diamond cubic Si (Fd-3m), interstitial Sc, charge 0, spin 3/2, about Td symmetry, nucleus: Si with 4 Si at 2.32 to 2.35 Å, 4.82 Å from the atom with the most spin, mean of 4 alike / DFT-HSE06 (remark: the ground state is unsure; sensitive to the k-mesh; the isotropic part lacks core polarization) / ²⁹Si isotropic hyperfine coupling constant: -6.75 MHz / ²⁹Si anisotropic hyperfine parameter b (with A∥ = a + 2b): 0.21 MHz
one Hf atom on a substrate-free 1H-TaS2 single layer with an isolated S vacancy in the upper atomic plane of S, adatom site after deposition from below / rev-vdW-DF2 (remark: the same calculation in r2SCAN+rVV10 missed its lab check) / vertical displacement from the sheet midplane, upward positive: -2.47 Å